[PBEsol] Hf2ZrSnO8 in Pmmm, orthorhombic, Y atom occupying a Hf lattice site (YHf) (site 1 of 2), substituted fraction x = 1/4 (remark: doubtful): net μ_spin per cell = 0.330 Bohr magnetons, maximum local spin moment = 0.029 Bohr magnetons
[PBEsol] FeNiB in Fmmm, orthorhombic: total magnetic moment per atom = 0.55 μ_B/atom
[LDA] NbSnSeS3 in Pm, monoclinic: electronic density of states at the Fermi level N(EF) = 0.463 states/eV per atom
[PET-OMAD-S+D3(BJ) (machine-learned potential)] Hf3S4Se2 in C2/m (remark: without LO-TO splitting): ω_max(Γ) = 315 1/cm